Computed values

formula, case, theory, remark, result
5-layer stack of MoS2 in AbA BaB CbC BcB CbC stacking, "bottom-up stacking notation, uppercase anions", HSE06 on r2SCAN+rVV10 geometries, not checked against measurements, "⟨φ⟩_2 − ⟨φ⟩_1 (layer averages of the electrostatic potential at the atoms, numbered from the lowest layer) 7.6 mV; ⟨φ⟩_3 − ⟨φ⟩_2 (layer averages of the electrostatic potential at the atoms, numbered from the lowest layer) 51.5 mV; ⟨φ⟩_4 − ⟨φ⟩_3 (layer averages of the electrostatic potential at the atoms, numbered from the lowest layer) -0.5 mV; ⟨φ⟩_5 − ⟨φ⟩_4 (layer averages of the electrostatic potential at the atoms, numbered from the lowest layer) -6.5 mV"
4-layer stack of H-MoTe2 in AbA BaB AbA BaB stacking, "bottom-up stacking notation, uppercase anions", rev-vdW-DF2 with spin-orbit coupling, not checked against measurements, "⟨φ⟩_2 − ⟨φ⟩_1 (layer averages of the electrostatic potential at the atoms, numbered from the lowest layer) 8.2 mV; ⟨φ⟩_3 − ⟨φ⟩_2 (layer averages of the electrostatic potential at the atoms, numbered from the lowest layer) 0.0 mV; ⟨φ⟩_4 − ⟨φ⟩_3 (layer averages of the electrostatic potential at the atoms, numbered from the lowest layer) -8.2 mV"
3-layer stack of BN in Ab Bc Cb stacking, "bottom-up stacking notation, uppercase anions", r2SCAN+rVV10, not checked against measurements, "⟨φ⟩_2 − ⟨φ⟩_1 (layer averages of the electrostatic potential at the atoms, numbered from the lowest layer) 139.3 mV; Δn_e transferred upwards from layer 1 to layer 2 -3.26 ×10¹² cm⁻²; ⟨φ⟩_3 − ⟨φ⟩_2 (layer averages of the electrostatic potential at the atoms, numbered from the lowest layer) -20.4 mV; Δn_e transferred upwards from layer 2 to layer 3 0.16 ×10¹² cm⁻²"
5-layer stack of WSe2 in AbA BcB CbC BcB AbA stacking, "bottom-up stacking notation, uppercase anions", optB86b-vdW, not checked against measurements, "⟨φ⟩_2 − ⟨φ⟩_1 (layer averages of the electrostatic potential at the atoms, numbered from the lowest layer) -40.3 mV; ⟨φ⟩_3 − ⟨φ⟩_2 (layer averages of the electrostatic potential at the atoms, numbered from the lowest layer) -0.9 mV; ⟨φ⟩_4 − ⟨φ⟩_3 (layer averages of the electrostatic potential at the atoms, numbered from the lowest layer) 0.9 mV; ⟨φ⟩_5 − ⟨φ⟩_4 (layer averages of the electrostatic potential at the atoms, numbered from the lowest layer) 40.3 mV"
a 5-layer stack of WS2 in AbA BcB AbA BaB AcA stacking, "sites lettered from the bottom, anions in capitals", optB86b-vdW, not checked against measurements, "⟨φ⟩_2 − ⟨φ⟩_1 (layer averages of the electrostatic potential at the atoms, numbered from the lowest layer) -48.8 mV; ⟨φ⟩_3 − ⟨φ⟩_2 (layer averages of the electrostatic potential at the atoms, numbered from the lowest layer) 56.3 mV; ⟨φ⟩_4 − ⟨φ⟩_3 (layer averages of the electrostatic potential at the atoms, numbered from the lowest layer) -0.1 mV; ⟨φ⟩_5 − ⟨φ⟩_4 (layer averages of the electrostatic potential at the atoms, numbered from the lowest layer) -63.7 mV"
a 4-layer stack of MoSe2 in AbA BaB AbA BaB stacking, "sites lettered from the bottom, anions in capitals", DFT (LDA), not checked against measurements, "⟨φ⟩_2 − ⟨φ⟩_1 (layer averages of the electrostatic potential at the atoms, numbered from the lowest layer) 13.6 mV; ⟨φ⟩_3 − ⟨φ⟩_2 (layer averages of the electrostatic potential at the atoms, numbered from the lowest layer) 0.0 mV; ⟨φ⟩_4 − ⟨φ⟩_3 (layer averages of the electrostatic potential at the atoms, numbered from the lowest layer) -13.6 mV"
3-layer stack of InSe in AbbA BaaB AbbA stacking, "bottom-up stacking notation, uppercase anions", optB86b-vdW, not checked against measurements, "⟨φ⟩_2 − ⟨φ⟩_1 (layer averages of the electrostatic potential at the atoms, numbered from the lowest layer) 15.8 mV; ⟨φ⟩_3 − ⟨φ⟩_2 (layer averages of the electrostatic potential at the atoms, numbered from the lowest layer) -15.8 mV"
4-layer stack of WSi2N4 in AbBcBbA BcCaCcB CaAbAaC AbBcBbA stacking, "bottom-up stacking notation, uppercase anions", HSE06 on r2SCAN+rVV10 geometries, not checked against measurements, "⟨φ⟩_2 − ⟨φ⟩_1 (layer averages of the electrostatic potential at the atoms, numbered from the lowest layer) 131.1 mV; ⟨φ⟩_3 − ⟨φ⟩_2 (layer averages of the electrostatic potential at the atoms, numbered from the lowest layer) 130.0 mV; ⟨φ⟩_4 − ⟨φ⟩_3 (layer averages of the electrostatic potential at the atoms, numbered from the lowest layer) 123.6 mV"